First-principles data

Formula	Space group	Theory	Electronic density of states N(E_F) with SO coupling [per eV per atom]
La2MnAu3Ge4	P-4m2	DFT (r2SCAN)	0.28
Ag3 Ba2 Pt1 Sn4	P4̄m2	DFT (r2SCAN)	0.49